With ωB97M-V//ωB97X-D3(BJ), we obtain for the gas-phase dissociative electron attachment e⁻ + SiH3(StBu) → SiH3⁻ + StBu (remark: not checked against measurements) a thermodynamic energy threshold E_thr at 0 K of 2.20 eV.
With PBE0-D3(BJ)//ωB97X-D3(BJ), we obtain for H⁺ fragment ion production via e⁻ + SnH(CF3) → Sn(CF3) + H⁺ + 2e⁻ in the gas phase (remark: not checked against measurements) a thermodynamic energy threshold E_thr at 0 K of 16.13 eV.
Calculations on the gas-phase dissociative ionization e⁻ + Hf(NMe2)3(OiPr) → Hf(NMe2)2(OiPr) + NMe2⁺ + 2 e⁻ with PBE0-D3(BJ)//ωB97X-D3(BJ) (remark: not checked against measurements; a ground state's spin is unsure; the ion is taken intact, though it has a lower isomer) yield a thermodynamic energy threshold E_thr at 0 K of 12.59 eV.
Calculations on ion-pair dissociation of gaseous WH into W⁺ and H⁻ by electron impact with B2GP-PLYP-D3(BJ)//ωB97X-D3(BJ) (remark: not checked against measurements; includes a large, rough spin-orbit shift) yield a thermodynamic energy threshold E_thr at 0 K of 9.87 eV.